Simulation summary

When a single Cr atom adsorbed at a close-packed step of Rh(100) is calculated with transition-state theory on r²SCAN+rVV10 with PBEsol's prefactor (remark: this method missed its lab check on barriers; the program warned about an electronic state; functionals disagree on its spin; the slab's magnetism may be an artefact; the prefactor is assumed, and may be tenfold off), the exchange rate per path for step descent at 25 °C is 5e-05 s⁻¹, the exchange rate per path for step descent at 100 °C is 0.13 s⁻¹, the exchange rate per path for step descent at 250 °C is 1000 s⁻¹ and the exchange rate per path for step descent at 400 °C is 150000 s⁻¹.